Calculated properties

According to r²SCAN+rVV10, Be₂(BO₃)(ClO₂) [C2] has a magnetic moment of 0.00 μB per atom.
At the r2SCAN meta-GGA level, ReRuP [Pnma] shows a magnetic moment of 0.00 μB per atom.